formula; symmetry; system; theory; calculated smallest direct gap [eV]
AgAsO3; R-3; (11-20)-oriented surface, 9.8 Å thin film; HISS; 3.464
ordered Mg0.75Zn0.25O; P4/nmm; (100)-oriented surface, 6.0 Å thin film; hybrid DFT (HSE06); 2.760